First-principles data

With DFT (r2SCAN), we obtain for BaPtC3 in P6/mmm a calculated band gap of 0.0 eV.

With DFT (r2SCAN), we obtain for CsNbN2 in Ima2 (no spin) a formation enthalpy of -1.0 eV atom⁻¹.

Calculations on hexagonal BaPt in P63/mmc with r2SCAN+rVV10 yield a formation enthalpy of -0.9 eV atom⁻¹.

With r2SCAN+rVV10, we obtain for monoclinic Rb2ZnGeSe4 in P21 a mass per unit volume of 4.38 g/cm³ and an E_coh of 3.23 eV atom⁻¹.

With r2SCAN+D4, we obtain for trigonal LiSbSe2 in P-3m1 a magnetic moment of 0.0 μ_B/atom.

Experimentally, LiZnN (antifluorite type, F-43m) has a density of 4.61 g/cm³. With rev-vdW-DF2, we obtain for tetragonal LiZnN in P42/mmc a mass per unit volume of 4.81 g/cm³ and a total DOS at the Fermi energy of 0.001 per eV per atom.

With r2SCAN+rVV10, averaged at 300 K, we obtain for rhombohedral (H3O)Ge2HBr2 in R3m an average effective mass of holes of 0.57 m_e.

Calculations on tetragonal K3Ta(O2)4 in I-42m with DFT (r2SCAN) yield a mass per unit volume of 3.93 g/cm³, a formation energy ΔEcp relative to the most competing phases of 122 meV atom⁻¹ and an E_coh of 4.34 eV atom⁻¹.

With DFT-PBEsol, we obtain for β-MgAgSb in P4/nmm a square-wire resistivity ρ (w = 8 nm, T = 300 K) of 90.3 μΩ-cm.

With DFT-PBEsol, we obtain for CaMg2 in P63/mmc a logarithmic average phonon frequency ω_log of 17.4 meV and an electron–phonon coupling constant times mean square phonon energy of 78 meV².

Calculations on cubic NaPd2 in Fd-3m with DFT (r2SCAN) yield a mass per unit volume of 7.37 g/cm³, an E_coh of 3.27 eV atom⁻¹ and a total DOS at the Fermi energy of 0.50 per eV per atom.

With the Bethe-Salpeter equation (on r2SCAN's bands), we obtain for hexagonal ScOCl in P-6m2 a S1 exciton binding energy (BSE) of 0.569 eV, a first bright exciton energy above S1 of 406 meV, an energy difference ΔE between the first non-dark singlet state and the lowest singlet state of 406 meV and an exciton singlet–triplet splitting of 14.6 meV.

Calculations on cubic Cs2RbCoCl6 in Fm-3m (spin-paired calculation) with r2SCAN+rVV10 yield a calculated band gap of 2.0 eV.

With DFT (r2SCAN), we obtain for monoclinic WOSCl6 in C2 an average volume per atom of 27 A^3/atom.

With DFT (r2SCAN), we obtain for CdAlSbTe in P3m1 an average volume per atom of 32 A^3/atom.

Calculations on KGaSn2O6 in C2/m with DFT (r2SCAN) yield a mass per unit volume of 5.23 g/cm³, a formation energy ΔEcp relative to the most competing phases of 30 meV atom⁻¹ and an E_coh of 4.64 eV atom⁻¹.